Simulation summary

MgCd5S6 (P3m1) by DFT-PBEsol (remark: without LO-TO splitting) → highest phonon wavenumber at q = 0 (without LO–TO splitting) 362 cm^-1
triclinic Cd6TeS5 (P1, triclinic) by DFT-PBEsol → mean nearest-neighbour (NN) distance of sulfur for a coordination number of 4 2.561 angstrom
rhombohedral MgTiN2 (R-3m, rhombohedral), +3% biaxial strain in the (0001) plane, other dimensions held by hybrid DFT (HSE06) → computed E_gap 1.48 eV
orthorhombic ordered Ga0.2Al0.8N (Imm2, orthorhombic), +1% uniaxial strain along [100] by DFT-PBEsol → lowest optical-branch frequency at the BZ center (negative for an imaginary mode) 157.0 cm^-1, lattice thermal conductivity at room temperature, averaged over x, y and z 100.1 W/(m·K), directionally averaged lattice thermal conductivity at room temperature without isotope scattering 103.2 W/(m·K)
Li3Sr3P2Sb (P-62m) by vdW-DF2 → lowest optical-branch frequency at the BZ center (negative for an imaginary mode) 84.08 cm^-1
tetragonal CdO (I4/m, tetragonal), +2.4% uniaxial strain along [100] by hybrid DFT (HSE06) → computed E_gap 1.57 eV [experimental value: unstrained CdO (rock-salt, Fm-3m): band gap = 0.8 eV (298 K, indirect)]
zinc blende AlP (F-43m, cubic), -1.5% biaxial strain in the (111) plane by r2SCAN0 → computed smallest valence-to-conduction band gap at the same k-point 5.288 eV [experimental value: unstrained AlP (cubic, F-43m): smallest direct gap = 3.6 eV (4.2 K, at Γ point)]
Tl2AlH5 (P4/mmm) by DFT (r2SCAN) → electron effective mass m* 0.26 m_e
rhombohedral ZnIn4P4S (R3m, rhombohedral) by vdW-DF2 → volume per atom 27.3 Å3/atom
CePdSb (P63/mmc) by HISS → total magnetic moment per atom 0.34 μ_B/atom [experimental value: CePdSb (hexagonal): saturation moment per atom = 0.4 μB (4.2 K, magnetization isotherm)]
monoclinic Sr2V2O7 (C2/m, monoclinic) by DFT (r2SCAN) (remark: doubtful) → electron effective mass m* 2.33 m_e
trigonal HfTi2Te6 (P-31m, trigonal), -3% biaxial strain in the (0001) plane, other dimensions held by DFT (LDA) → density of electronic states g(E) within roughly 0.2 eV on either side of the Fermi level 0.479 states/eV per atom
hexagonal RbVI3 (P63/mmc, hexagonal) by LDA+U (remark: not the ground state) → largest atomic spin magnetic moment 2.685 μ_B [experimental value: ordered moment = 1.4 μB (for V, extrapolated to 0 K)]
tetragonal CaPdAuP2 (I-4m2, tetragonal) by DFT-PBEsol → bulk modulus B 110 GPa
tetragonal Zr2CuAs4 (P-4m2, tetragonal), +0.75% biaxial strain in the (001) plane by HISS → computed E_gap 0.00 eV
CsAu2PSe4 (I222), at 1.5 GPa by DFT (r2SCAN) → volume per atom 29.0 Å3/atom